Calculated properties

r²SCAN+rVV10 gives the polar Pca2₁ phase of HfO₂ with 6.25 cat.% Ba and 12.5 cat.% Ta (0 GPa, one Hf₂₆Ta₄Ba₂O₆₄ quasirandom supercell, spatially uniform +P to −P switching, cross-plane oxygen motion through Pbcm) (remark: not checked against measurements) a switching barrier of 101.7 meV per formula unit, an energy of the reversed state relative to the start, with the dopants left in place of 2.2 meV per formula unit and a spontaneous polarization (half the charge switched along c) of 64.6 μC/cm².
harmonic transition-state theory on optB88-vdW//rev-vdW-DF2 gives the reaction Hf(N(CH3)2)4(NH3)* → Hf(N(CH3)2)3(NH3)* + N(CH3)2* on Hf/N-terminated HfN(100) (remark: the same calculation in rev-vdW-DF2 missed its lab check on barriers) a log10 of the forward rate constant in s⁻¹ (200 °C) of 6.3, a log10 of the forward rate constant in s⁻¹ (300 °C) of 7.5, a log10 of the forward rate constant in s⁻¹ (400 °C) of 8.4 and a log10 of the backward rate constant in s⁻¹ (300 °C, per site at unit coverages) of 0.2.
DFT-PBEsol gives Sb_5 on F-terminated TiN(111), F filling every site of the next N layer (without surface reaction) (remark: the same calculation in r2SCAN+rVV10 missed its lab check; an idealized termination) an energy of the heaped or upright form less the flat-lying form of -0.98 eV.
LAK on r²SCAN+rVV10 geometries predicts that γ-InSe (R3m) with Cl on 3.12% of the Se sites (5.3×10²⁰ cm⁻³) (bulk layered crystal, periodic array of neutral dopants, site beside 3 In (in its layer's upper half, along z), at the undoped r2SCAN+rVV10 lattice, no spin-orbit coupling) (remark: not checked against measurements) has a band velocity relative to the undoped band's (corrected for the array's band folding, at the Fermi surface) of 0.94, a spectral weight kept by the unfolded band (at the Fermi surface) of 95 %, a share of the band on Cl (at the Fermi surface) of 2.2 % and a share of the band on the replaced atom before doping (at the Fermi surface) of 1.2 %.
DD-r²SCAN predicts that an osmium-on-tin substitution in rutile stannic oxide (net magnetization 2 μB (q = +2), 3 μB (q = +1), metastable geometry for q = +2) (remark: such values missed their lab check) has a relaxation energy (charge +2, from the geometry of charge +1) of 0.84 eV, a Huang Rhys factor (charge +2, from the geometry of charge +1) of 16, an effective phonon energy (charge +2, along the +2/+1 configuration coordinate) of 44 meV, a relaxation energy (charge +1, from the geometry of charge +2) of 0.93 eV, a Huang Rhys factor (charge +1, from the geometry of charge +2) of 18 and an effective phonon energy (charge +1, along the +2/+1 configuration coordinate) of 45 meV.
DD-PBE0 on HSE06 geometries gives the lanthanum-niobium pair (La(Hf)–Nb(Hf)) in m-hafnium dioxide (charge -1, spin 1/2, about C1 symmetry, nucleus: O with 1 Nb at 2.04 Å and 2 Hf at 2.07 to 2.12 Å, 2.04 Å from the atom with the most spin) an isotropic ¹⁷O hyperfine coupling a of 3.17 MHz, an axial ¹⁷O hyperfine coupling b (A∥ = a + 2b) of -3.89 MHz and a net spin on the atom (in its Voronoi cell) of 0.033 electrons.
TASK on r²SCAN geometries gives SiGe (F-43m) with Mg on 1.56% of the Si sites (3.7×10²⁰ cm⁻³) (ordered alloy, periodic array of neutral dopants, at the undoped r2SCAN lattice, no spin-orbit coupling) (remark: not checked against measurements; its carriers are neither clearly free nor bound) an energy of the conduction valley at L relative to the band edge (undoped host) of 0.541 eV and a change on doping in the energy of the conduction valley at L relative to the band edge of -0.009 eV.
DFT-r2SCAN predicts that chromium interstitial migration in cubic tungsten mononitride [Pm3̄m, #221] (remark: not checked against measurements) has a migration barrier (in all three dimensions) of 6.16 eV and a solution energy at the highest saddle (against bulk Cr) of 5.21 eV.
DD-RSH-CAM gives a sodium-on-tin substitution in inverse spinel dizinc stannate [P4₁22, #91] (remark: the host's gap may be too wide) a transition level above valence band (-2/-3) of 3.39 eV and a transition level below conduction band (-2/-3) of 1.39 eV.
DFT-r2SCAN gives an In atom (bonded to 5 O; to 6 O without the defect; 2.30 Å from the defect) at interstitial H (charge -1; as a hydroxyl; nearest metals Ga at 2.3 Å, In at 2.3 Å, In at 2.6 Å, In at 2.9 Å and Ga at 2.9 Å) in amorphous indium gallium zinc oxide with an atomic ratio of In:Ga:Zn = 3:2:1 (remark: such values missed their lab check, which had only other elements; a learned potential made the glass; it may ionize in a larger cell; metals trap two of the electrons, and in HSE06 such forms are almost never as stable as charge +1) a quadrupole coupling C_Q of ¹¹⁵In of -213 MHz and a field-gradient asymmetry η of 0.27.
DFT-r2SCAN gives the silicon-zinc pair (Si(As)–Zn(Ga)) in gallium(III) arsenide (charge 0, atom: Zn with 3 As at 2.41 to 2.43 Å and 1 Si at 2.53 Å, part of the defect) a Bader charge of Zn (ground state) of 0.44 e.
DFT-r2SCAN gives sulfur replacing germanium at the Shockley partial of 30° character in cubic germanium [Fd3̄m, #227] (Burgers vector 1/6⟨112⟩, line along ⟨110⟩, glide plane (111), core structure: glide set, with its core atoms paired along the line, one defect per 16.1 Å of line) a distance from S to its nearest atom (in the bulk, charge +1) of 2.54 Å, a Löwdin charge of S (in the bulk, charge +1) of -0.09 e and a Hirshfeld moment of S (in the bulk, charge +1) of 0.06 μB.
PBEsol on r²SCAN geometries predicts that a silicon-on-tantalum substitution in hexagonal tantalum mononitride [P6̄2m, #189] (most stable of the symmetry-inequivalent sites) (remark: not checked against measurements; may not be converged with the cell's size) has a solution energy (against bulk Si and bulk Ta) of 2.54 eV.
r²SCAN+rVV10 predicts that the reaction O-H* + O-Hf(NEtMe)3* → (O)2Hf(NEtMe)2* + HNEtMe (later ligand exchange; following O-H* + Hf(NEtMe)4 → O-Hf(NEtMe)3* + HNEtMe; the grafted Hf is bonded to one O and one OH of the surface) on a-Ta₂O₅ with 4.7 OH/nm² (in-plane supercell area 1.27 nm²) (remark: may be largely strain; one patch of a glass that a learned potential made) has a zero-point correction to the reaction energy (to the separated products) of 0.04 eV.
RPBE on rescaled r²SCAN geometries predicts that the Cl-F pair (both atoms off-center substitutionals on Ru sites) in hexagonal ruthenium metal [P6₃/mmc, #194] (96-site supercell, r = 2.56 Å, lattice-site spacing 2.65 Å, no neighbours of the host in common, Cl with 4 Ru neighbours, F with 3 Ru neighbours) (remark: the same calculation in r2SCAN missed its lab check on indium's pairs in Cu and Ag; may include binding to the vacancies beside the guests) has a binding energy (positive if they attract) of 1.282 eV.
PBE0-D3(BJ)//ωB97X-D3(BJ) gives the gas-phase dissociative ionization e⁻ + Hf(NMe2)2(OH) → Hf(NMe2)(OH) + NMe2⁺ (rearranged) + 2 e⁻ (remark: not checked against measurements) a thermochemical threshold energy at 0 K of 9.66 eV.
DD-RSH-CAM gives interstitial Pd in InAl3P4 [P-43m] (an ordered alloy) (remark: a lower state may be missing; less sure for a partly filled d or f shell; this method missed its lab check) a transition level above valence band (+1/0) of 0.25 eV and a transition level below conduction band (+1/0) of 2.30 eV.
r²SCAN with a full core hole gives an O atom (neighbours Ga at 1.89 Å (which has 4 O), Zn at 1.97 Å (3 O), Zn at 2.06 Å (4 O), Zn at 2.28 Å (5 O); 2.22 Å from the defect) at an O vacancy (charge +2; the missing O was bonded to 4 Zn; nearest metals Zn at 2.1 Å, Zn at 2.4 Å, Zn at 2.6 Å, Zn at 3.0 Å and Ga at 3.2 Å) in amorphous Ga-Zn oxide (Ga:Zn = 1:5) (remark: such values missed their lab check; a learned potential made the glass; includes a lasting rearrangement of the glass) a shift of the onset of the O K-edge absorption (relative to the same atom without the defect) of -0.16 eV and a shift of the centroid of the O K-edge absorption (relative to the same atom without the defect) of -0.26 eV.
B2GP-PLYP-D3(BJ)//ωB97X-D3(BJ) predicts that the gas-phase dissociative electron attachment e⁻ + Co(CO)2(NO)(NMe3) → Co(CO)2(NMe3) + NO⁻ (remark: not checked against measurements; spin-contaminated) has a thermochemical threshold energy at 0 K of 2.15 eV.
rev-vdW-DF2 gives Mg_Mo in MoSi₂(101̄1) (hexagonal, Si termination, site depth 1.7 Å) (Mg displaced from the lattice site after relaxation) a height of Mg above the clean surface's top atoms of -0.16 Å, a displacement of Mg from the lattice site of 1.57 Å, a distance from Mg to the nearest Si of 2.60 Å, a distance from Mg to the nearest Mo of 2.98 Å, a Bader charge of Mg of 1.46 e and a largest displacement of a host atom of 0.46 Å.
ωB97M-V/SMD//B3LYP-D4 predicts that Si-O bond cleavage in SiF-O by aqueous H₃PO₄, at a vertex of the Si₆O₉ prism on the lateral edge between its two triangles, other vertices bearing H (SiO₂ cluster model) (with 3 extra explicit water molecules and 1 M etchant, via an associative route) (remark: this method missed its lab check; in ωB97M-V/SMD it lies below a neighboring minimum, so is no barrier from that side) has a Gibbs energy of the third transition state relative to the separated reactants (H transfer, 25 °C) of 63.3 kJ/mol.
r²SCAN ΔSCF predicts that a Zn atom (neighbours O at 1.87, 1.94, 1.98 and 2.01 Å; nearest metal In at 3.05 Å; 2.19 Å from the defect) at an O vacancy (charge +2; the missing O was bonded to 2 In, 1 Ga and 1 Zn; nearest metals Zn at 2.2 Å, Ga at 2.3 Å, In at 2.5 Å, In at 2.5 Å and Ga at 3.2 Å) in amorphous indium gallium zinc oxide with an atomic ratio of In:Ga:Zn = 4:1:1 (remark: not checked against measurements; a learned potential made the glass; includes a lasting rearrangement of the glass; without the cell's charged background, about 0.2 eV higher per unit of positive charge) has a core-level Zn 2p binding-energy shift (relative to its element's mean in the defect-free film) of -0.08 eV.
HSEsol gives the lithium-sulfur pair (Li(Ga)–S(N)) in gallium(III) nitride (most stable configuration of each charge state) (remark: not checked against measurements) a relaxation volume (charge -1, Fermi level at the valence band top) of 10.4 Å³, a relaxation volume (charge -1, Fermi level at the conduction band bottom) of 4.5 Å³, a slope of the formation energy with tensile biaxial strain in the (001) plane (charge -1, Fermi level at the valence band top) of -171 meV/%, a slope of the formation energy with tensile strain under uniaxial stress along [100] (charge -1, Fermi level at the valence band top, minimum over orientations) of -63 meV/% and a slope of the formation energy with tensile strain under uniaxial stress along [100] (charge -1, Fermi level at the valence band top, maximum over orientations) of -54 meV/%.
DFT-r2SCAN predicts that an O atom (bonded to 2 In and 1 Ga; 2.98 Å from the defect) at an O vacancy holding one H (charge +1; as H on metal; the missing O was bonded to 3 In and 1 Ga; nearest metals In at 2.1 Å, In at 2.1 Å, Ga at 2.4 Å, In at 2.6 Å and In at 3.6 Å) in amorphous In-Ga mixed oxide with a molar In-to-Ga ratio of 3:1 (remark: such values missed their lab check; a learned potential made the glass) has a quadrupole coupling C_Q of ¹⁷O of 5.90 MHz and a field-gradient asymmetry η of 0.12.